Simulation summary

According to DFT-r2SCAN, NdCrB₄ (Pbam, no. 55) has a principal component of the electric field gradient at the chromium site of 2.61 ×10²¹ V/m², a η of the EFG at Cr of 0.38, a Cr quadrupolar coupling magnitude of 9.48 MHz and a highest-frequency Cr NQR line of 4.85 MHz.

At the r²SCAN+U level, Sr₂CoO₄ (I4/mmm, no. 139) shows a Co 3d orbital occupancy per atom of 6.7, a centre of gravity of the occupied Co 3d states with respect to the Fermi energy of -5.48 eV, an O 2p orbital occupancy per atom of 5.1 and a centre of gravity of the occupied O 2p states with respect to the Fermi energy of -2.58 eV.

At the r²SCAN+rVV10 level, HfTeSe (P3m1) shows a density of electronic states at ε_F of 0.032 per eV per atom.

At the DFT-r2SCAN level, Li₅Ca₇Sn₁₁ (Cmcm, no. 63) shows a closest Li–Sn contact distance of 2.79 Å, a shortest Sn–Sn distance of 2.83 Å, a closest Ca–Sn contact distance of 3.22 Å and a closest Li–Ca contact distance of 3.30 Å.

At the DFT-r2SCAN level, Sr₂CuNSe (P4/mmm, no. 123) shows a computed VBM–CBM gap of 0.13 eV.

According to DFT-r2SCAN, Cu9Ag (Pmmm) has an average imaginary part of the interband relative permittivity (800–2500 nm) of 3.7.

According to DFT-r2SCAN, Zr₃RhPt₂In₂Al (Amm2, no. 38) has an average imaginary part of the interband relative permittivity (800–2500 nm) of 23.

At the DFT-r2SCAN level, La₂Pd₃Zn (Fmmm, no. 69) shows a perceptual lightness L* of 74, a redness (a*) of 2, a color parameter b* of -1 and a chroma C* of 2.

At the DFT-r2SCAN level, La2Pd2Ga3 (C2/m) shows a closest Pd–Ga contact distance of 2.65 Å, a shortest Ga–Ga distance of 2.67 Å and a closest La–Pd contact distance of 2.98 Å.

According to DFT-r2SCAN, Rh₈SnGe₂ (Immm, no. 71) has a Rh 4d orbital occupancy per atom of 8.3, a centre of gravity of the occupied Rh 4d states with respect to the Fermi energy of -2.61 eV, a Sn 5s orbital occupancy per atom of 1.3, a centre of gravity of the occupied Sn 5s states with respect to the Fermi energy of -8.69 eV, a Sn 5p orbital occupancy per atom of 2.5 and a centre of gravity of the occupied Sn 5p states with respect to the Fermi energy of -4.39 eV.

According to DFT-r2SCAN, Ti₂AuC (R-3m, no. 166) has a partial DOS of Ti 3d states at E_F per eV and Ti atom of 1.04, a partial DOS of Au 5d states at E_F per eV and Au atom of 0.28 and a partial DOS of C 2p states at E_F per eV and C atom of 0.090.

According to DFT-r2SCAN, Na2Sr7Al6F34 (C2/m) has a m_h* (30° from c*) of 11 m_0.

At the r²SCAN+rVV10 level, Rb₂Ag₂ZrSe₄ (C222, no. 21) shows a formation enthalpy of -1.12 eV per atom.

At the DFT-r2SCAN level, Mg₂ScCr₃S₈ (R-3m, no. 166) shows a principal component of the electric field gradient at the magnesium site of -0.128 ×10²¹ V/m², a η of the EFG at Mg of 0.00, a Mg quadrupolar coupling magnitude of 0.614 MHz, a highest-frequency Mg NQR line of 0.184 MHz, a principal component of the electric field gradient at the scandium site of -1.05 ×10²¹ V/m² and a η of the EFG at Sc of 0.00.

According to r²SCAN+U+rVV10, AgCuBr₄ (C2/c, no. 15) has a formation enthalpy of -0.37 eV per atom.

At the r²SCAN shifted to the HSE06 gap level, Rb2Zn(H2P2O7)2·2H2O (P-1) shows an index of refraction at 45° to the a-axis for a wavelength of 589 nm of 1.51, a 589 nm refractive index along an indicatrix axis inclined at 51° to b of 1.53 and a refractive index at 589 nm at 25° to the c axis of 1.56.

According to DFT-r2SCAN, LaPtGeO (P4/nmm, no. 129) has an average QTAIM atomic volume of La of 19.9 Å^3, an average QTAIM atomic volume of Pt of 22.4 Å^3, an average QTAIM atomic volume of Ge of 19.6 Å^3 and an average QTAIM atomic volume of O of 13.8 Å^3.

At the DFT-r2SCAN level, the Mössbauer hyperfine parameters of 121Sb in MnSn₂SbO₈ (Cmmm, no. 65) shows an isomer shift at Sb nuclei (InSb standard) of 8.48 mm/s, an electric quadrupole interaction parameter eQV_zz for antimony of 1.34 mm/s, a principal component of the electric field gradient at the antimony site of -3.05 ×10²¹ V/m² and a η of the EFG at Sb of 0.09.

According to r²SCAN+rVV10, C4H2F2N2O3 (P212121) has a C 2p orbital occupancy per atom of 1.8, an occupied C 2p band center relative to the valence band maximum of -6.69 eV, a H 1s orbital occupancy per atom of 0.5, an occupied H 1s band center relative to the valence band maximum of -7.57 eV, an O 2p orbital occupancy per atom of 4.6 and an occupied O 2p band center relative to the valence band maximum of -2.97 eV.

At the DFT-r2SCAN level, ScZn₂Ge₂ (Cmcm, no. 63) shows a formation enthalpy of -0.35 eV per atom.

At the r²SCAN+rVV10 level, LiPbSmCl₆ (P-31c, no. 163) shows an average volume per atom of 27.0 Å³/atom.

According to DFT-r2SCAN, Nb3C2 (P-3m1) has an average imaginary part of the interband relative permittivity (800–2500 nm) of 44.

At the DFT-r2SCAN level, Ba₆PtAu₅ (Cmmm, no. 65) shows a formation enthalpy of -0.77 eV per atom.

According to DFT-r2SCAN, V2MoIn (P4/mmm) has a density of electronic states at ε_F of 0.35 per eV per atom.